DFT results

r2SCAN+rVV10 predicts that polar orthorhombic (Pca21) HfO2 with Si on 6.25% of the cation sites and Ce on 6.25% of the cation sites (stress-free, one quasi-random Hf28Si2Ce2O64 cell) (remark: not checked against measurements) has an ε_∞ (mean) of 4.77. r2SCAN+rVV10//rev-vdW-DF2 predicts that the dissociation of adsorbed SiH3 into adsorbed SiH2 and H on Ru(0001) (remark: not checked against measurements) has a ΔE_r (each adsorbed species calculated separately) of -0.13 eV. transition-state theory on ωB97M-V//r2SCAN+rVV10 predicts that the reaction H2(g) + Cl* → H* + HCl(g) (exchange with a surface group; the two bonds swap partners) at a surface Ge atom on chlorine-passivated germanium (001) surface with 2×1 periodicity (lateral cell area of 2.56 nm²) (remark: not checked against measurements) has a log10 of the rate in s⁻¹ per unoccupied site for gas-phase reactant at 1 Torr crossing the barrier at 300 °C of -11.3, a log10 of the rate in s⁻¹ per unoccupied site for gas-phase reactant at 1 Torr crossing the barrier at 400 °C of -8.9 and a log10 of the rate in s⁻¹ per unoccupied site for gas-phase reactant at 1 Torr crossing the barrier at 500 °C of -7.2. HSE06 (relaxed in HSE06) + transition-state theory with r2SCAN prefactors gives missing oxygen atom in a low-density amorphous InGaZnO4 network of 4.75 g/cm³ (168-atom supercell, sample 4) (remark: a learned potential made the glass; not checked against measurements; corrected for the glass's own relaxation) a log10 D (cm²/s) at 100 °C, q = +2 of -21.1, a log10 D (cm²/s) at 200 °C, q = +2 of -16.9, a log10 D (cm²/s) at 300 °C, q = +2 of -14.1 and a log10 D (cm²/s) at 400 °C, q = +2 of -12.2. rev-vdW-DF2//r2SCAN+rVV10 gives ZnEt2 adsorbed on chlorinated monoclinic HfO2(-111), with 2.3 terminal Cl and 6.9 bridging Cl per nm² (molecular adsorption, coverage 0.76 nm⁻²) (remark: not checked against measurements) an adsorption energy (negative if bound) of -0.47 eV. DD-r2SCAN gives a Ge_N center in w-AlN (total magnetic moment 1 μB for q = +4 and 2 μB for q = +3) (remark: one charge is never the lowest (negative U); an unsure charge correction; such values missed their lab check) an emission bandwidth at 0 K for electron capture by a center of charge +4 of 0.56 eV. ωB97M-V//ωB97X-D3(BJ) predicts that the gas-phase electron-impact dissociative ionization TaCl5(NH3) + e⁻ → NH3⁺ + TaCl5 + 2e⁻ (remark: not checked against measurements) has a thermochemical onset at 0 K of 11.34 eV. DFT-HSE06 predicts that a Sn_Te center in TeZn (space group F-43m) has an emission bandwidth at 300 K for electron capture by a center of charge 0 of 0.31 eV.